First-principles data

- reaction SiBr₂CH₃* → SiBrCH₃* + Br* on Si-terminated ZrSi₂(021) (axes c < a < b): rev-vdW-DF2 (remark: this method missed its lab check; the saddle has no imaginary mode on a rigid slab; further bonds break past the saddle) reaction barrier measured from the adsorbed reactant 0.24 eV